First-principles data

compound  system  theory  remark  segregation energy from the same sort of site in bulk MoSi2 (negative if bound) (most stable site) [eV]
interstitial H at the (112)[1-10] symmetric tilt grain boundary in C11b MoSi2  1.22 solute atoms per nm²  RPBE  not checked against measurements  -0.90